Ga₅Mn₂, (100) thin film, thickness ≈ 9 Å, In substituted for the outermost Ga by r²SCAN -> D(E) averaged from about 0.2 eV below to about 0.2 eV above EF 0.403 states/eV per atom, spin polarization near the Fermi level -10.44 %, highest spin moment of any atom 3.452 μB
Zn₂HgCd₃Se₆ (Cm), neutral vacant selenium site (next to 1 Cd, 1 Hg and 2 Zn), 36 atoms/cell by revPBE0 -> theoretical largest gap near EF 2.721 eV, theoretical energy gap between occupied and unoccupied states 2.721 eV
SnSi₅ (P3m1), silicon-site germanium (site 5 of 10), substituted fraction x = 1/30 by PBEsol -> D(E) averaged from about 0.4 eV below to about 0.4 eV above EF 0.111 states/eV per atom
α-Sn (Fd-3m), Ca substituting for Sn, 1 in 32 by r²SCAN -> D(E) averaged from about 0.4 eV below to about 0.4 eV above EF 0.236 states/eV per atom
Sr₄N₂BrI (R-3m), nitrogen-site oxygen, substituted fraction x = 1/8 by MACE-MPA-0 (machine-learned potential) -> substitutional energy -3.19 eV
Pd₂YGe₂ (I4/mmm), (1 0 0)-oriented surface, 8.4 Å slab by optB88-vdW -> electron work function 4.20 eV
GaAlN2 (Pca21), (100) surface, 8.2 Å film by HSE06@PBE -> ionization energy 6.50 eV
ordered Mg₀.₄Zn₀.₆Se (I-4m2), (1 0 0)-oriented surface, 8.1 Å slab by HSE06 -> surface energy 0.40 J/m2